We ran r2SCAN+rVV10 on a surface Hf atom (bonded to 7 O, and to N of the adsorbate; 1.8 Å below the adsorbate-free surface's top heavy atom) beside intact adsorbed NH on hydroxylated monoclinic HfO2(-111), with 2.3 terminal OH and 2.3 bridging OH per nm² (coverage 0.76 per nm²) and found that its shortest Hf–O bond length is 2.06 angstrom, its distance from Hf to its farthest bonded O neighbor is 2.48 angstrom and its substrate–adsorbate bond distance d(Hf–N) is 2.31 angstrom.